DFT-HSE06 run on W_Ga-H complex near the a-SiO2/a-InGaZnO4 interface, 2.7 Å deep in a-InGaZnO4, measured from interface 1 (remark: one site in one model; one charge is only metastable; the glass itself may hold the carrier; the passivant doesn't stay bonded at the defect; includes a wider rearrangement of the stack; an unsure charge correction; its depth differs with its charge; not checked against measurements) finished: trap energy ET − EV for the +4/+1 transition, with respect to the a-InGaZnO4 valence band = 3.09 eV